rev-vdW-DF2 predicts that TiF adsorbed on Si-terminated C54 TiSi$_2$(111) with 8.8 × 10¹⁴ atoms/cm² of predeposited Si (surface cell area 1.36 nm²) has a closest Ti(ads)–Si(surf) contact of 2.49 Å, a nearest-neighbor distance from adsorbate Ti to surface Ti of 3.24 Å and a Ti–F bond distance in the adsorbate of 1.78 Å.